| Compound | System | Theory | Remark | Result |
|---|---|---|---|---|
| non-crystalline In–Ga–Zn oxide with [In]:[Ga]:[Zn] = 3:2:1 | O atom (bonded to 1 In and 2 Ga; 3.45 Å from the defect) at an O vacancy (charge +2; the missing O was bonded to 3 In and 1 Ga; nearest metals In at 2.3 Å, In at 2.4 Å, Ga at 2.4 Å, In at 2.5 Å and Ga at 3.7 Å) | HSE06 on r2SCAN geometries | such values missed their lab check; a learned potential made the glass; the sign means little, as η is near 1 | quadrupole coupling C_Q of ¹⁷O 4.13 MHz |
| non-crystalline In–Ga–Zn oxide with [In]:[Ga]:[Zn] = 2:3:1 | O atom (neighbours Ga at 1.88 Å (which has 4 O), In at 2.13 Å (5 O), In at 2.17 Å (6 O); 2.78 Å from the defect) at an O vacancy (charge +2; the missing O was bonded to 2 In, 1 Ga and 1 Zn; nearest metals In at 2.0 Å, Zn at 2.0 Å, In at 2.4 Å, Ga at 2.6 Å and Ga at 3.6 Å) | LAK on r2SCAN geometries | such values missed their lab check; a learned potential made the glass | quadrupole coupling C_Q of ¹⁷O 4.13 MHz; field-gradient asymmetry η 0.08 |
| non-crystalline In–Ga–Zn oxide with [In]:[Ga]:[Zn] = 2:1:3 | O atom (bonded to 1 In, 1 Ga and 2 Zn; 3.20 Å from the defect) at an O vacancy (charge 0; the missing O was bonded to 2 In, 1 Ga and 1 Zn; nearest metals In at 2.3 Å, In at 2.4 Å, Zn at 2.5 Å, Ga at 3.0 Å and Zn at 3.2 Å) | LAK on r2SCAN geometries | such values missed their lab check; a learned potential made the glass | quadrupole coupling C_Q of ¹⁷O 1.63 MHz |
| amorphous indium zinc oxide with an atomic In:Zn ratio of 1:3 | O atom (bonded to 1 In and 3 Zn; 2.96 Å from the defect) at an O vacancy with one H 3.9 Å away (charge -1; as H on metal; the missing O was bonded to 1 In and 3 Zn; the metals nearest to the vacant site are Zn at 1.5 Å, Zn at 1.7 Å, Zn at 1.8 Å, Zn at 2.6 Å and Zn at 2.9 Å) | HSE06 on r2SCAN geometries | such values missed their lab check; a learned potential made the glass; metals trap two of the electrons, and in HSE06 such forms are almost never as stable as charge +1; the sign means little, as η is near 1 | quadrupole coupling C_Q of ¹⁷O -1.63 MHz |
| amorphous In-Zn oxide (In:Zn = 1:2) | O atom (bonded to 1 In and 2 Zn; to 1 In and 3 Zn without the defect; 1.75 Å from the defect) at interstitial H (charge +1; as a hydroxyl; nearest metals Zn at 2.3 Å, Zn at 2.5 Å, Zn at 2.5 Å, In at 2.6 Å and Zn at 2.7 Å) | LAK on r2SCAN geometries | such values missed their lab check; a learned potential made the glass | quadrupole coupling C_Q of ¹⁷O 4.58 MHz |
| amorphous In-Ga oxide (In:Ga = 3:1) | O atom (bonded to 3 In and 1 Ga at 1.86 to 2.50 Å), defect-free, quenched sample 7 | r2SCAN | such values missed their lab check; a learned potential made the glass; the sign means little, as η is near 1 | quadrupole coupling C_Q of ¹⁷O -3.12 MHz; field-gradient asymmetry η 0.91 |
| amorphous In-Ga-Zn oxide (In:Ga:Zn = 1:3:6) | O atom (bonded to 1 Ga and 3 Zn; 3.09 Å from the defect) at an O vacancy (charge +2; the missing O was bonded to 4 Zn; nearest metals Zn at 2.1 Å, Zn at 2.6 Å, Zn at 2.8 Å, Zn at 2.9 Å and Ga at 3.5 Å) | r2SCAN | such values missed their lab check; a learned potential made the glass | quadrupole coupling C_Q of ¹⁷O 4.08 MHz; field-gradient asymmetry η 0.55 |
| amorphous gallium zinc oxide with an atomic Ga:Zn ratio of 1:2 | O atom (bonded to 2 Ga and 1 Zn; 2.89 Å from the defect) at interstitial H (charge +1; as a hydroxyl; nearest metals Zn at 2.5 Å, Zn at 2.5 Å, Zn at 2.5 Å, Zn at 2.8 Å and Zn at 2.8 Å) | r2SCAN | such values missed their lab check; a learned potential made the glass | quadrupole coupling C_Q of ¹⁷O 5.59 MHz; field-gradient asymmetry η 0.46 |
| non-crystalline In–Ga–Zn oxide with [In]:[Ga]:[Zn] = 3:1:1 | O atom (bonded to 3 In and 1 Ga at 1.83 to 2.29 Å), quenched, defect-free, sample ID 8 | r2SCAN | such values missed their lab check; a learned potential made the glass | quadrupole coupling C_Q of ¹⁷O 2.27 MHz; field-gradient asymmetry η 0.68 |
| non-crystalline In–Ga–Zn oxide with [In]:[Ga]:[Zn] = 5:1:6 | O atom (bonded to 1 In, 1 Ga and 1 Zn; to 2 In, 1 Ga and 1 Zn without the defect; 3.22 Å from the defect) at an O vacancy (charge +2; the missing O was bonded to 2 In and 2 Zn; nearest metals In at 2.2 Å, Zn at 2.5 Å, Zn at 2.5 Å, Zn at 2.9 Å and Zn at 3.2 Å) | r2SCAN | such values missed their lab check; a learned potential made the glass; includes a lasting rearrangement of the glass | quadrupole coupling C_Q of ¹⁷O 5.48 MHz; field-gradient asymmetry η 0.55 |
| amorphous indium zinc oxide with an atomic In:Zn ratio of 1:1 | O atom (bonded to 1 In and 3 Zn at 2.00 to 2.20 Å), quenched, defect-free, sample ID 5 | r2SCAN | such values missed their lab check; a learned potential made the glass | quadrupole coupling C_Q of ¹⁷O -3.12 MHz; field-gradient asymmetry η 0.51 |
| glassy In2O3 | O atom (bonded to 4 In; 2.74 Å from the defect) at an O vacancy (charge 0; the missing O was bonded to 4 In; nearest metals In at 1.9 Å, In at 2.0 Å, In at 2.4 Å, In at 2.5 Å and In at 3.6 Å) | r2SCAN | such values missed their lab check; a learned potential made the glass; it may ionize in a larger cell; the sign means little, as η is near 1 | quadrupole coupling C_Q of ¹⁷O -1.85 MHz; field-gradient asymmetry η 0.90 |
| non-crystalline In–Ga–Zn oxide with [In]:[Ga]:[Zn] = 3:1:2 | O atom (bonded to 1 In and 2 Ga; 3.17 Å from the defect) at an O vacancy holding two H (charge +2; as one H on metal and a hydroxyl; the missing O was bonded to 1 In and 2 Zn; nearest metals Zn at 1.9 Å, Zn at 2.0 Å, In at 2.1 Å, In at 3.3 Å and Ga at 3.4 Å) | HSE06 on r2SCAN geometries | such values missed their lab check; a learned potential made the glass | quadrupole coupling C_Q of ¹⁷O 5.43 MHz |
| non-crystalline In–Ga–Zn oxide with [In]:[Ga]:[Zn] = 1:1:2 | O atom (bonded to 1 In and 3 Zn at 1.96 to 2.28 Å), quenched, defect-free, sample ID 7 | r2SCAN | such values missed their lab check; a learned potential made the glass | quadrupole coupling C_Q of ¹⁷O 2.56 MHz; field-gradient asymmetry η 0.86 |
| non-crystalline In–Ga–Zn oxide with [In]:[Ga]:[Zn] = 4:1:1 | O atom (bonded to 2 In and 2 Zn; 3.90 Å from the defect) at an O vacancy holding one H (charge -1; as H on metal; the missing O was bonded to 1 In and 2 Ga; nearest metals Ga at 1.6 Å, In at 1.7 Å, Ga at 2.1 Å, In at 3.5 Å and In at 3.6 Å) | HSE06 on r2SCAN geometries | such values missed their lab check; a learned potential made the glass; it may ionize in a larger cell; metals trap two of the electrons, and in HSE06 such forms are almost never as stable as charge +1; the sign means little, as η is near 1 | quadrupole coupling C_Q of ¹⁷O 1.45 MHz |
| amorphous InGaZnO4 (cooled at 3 K/ps) | O atom (bonded to 2 In and 1 Ga; 3.28 Å from the defect) at an O vacancy with one H 2.9 Å away (charge -1; as H on metal; the missing O was bonded to 3 In; the metals nearest to the vacant site are In at 1.9 Å, In at 1.9 Å, In at 2.0 Å, Zn at 2.9 Å and Ga at 3.5 Å) | HSE06 on r2SCAN geometries | such values missed their lab check; a learned potential made the glass; metals trap two of the electrons, and in HSE06 such forms are almost never as stable as charge +1; includes a lasting rearrangement of the glass | quadrupole coupling C_Q of ¹⁷O 5.48 MHz |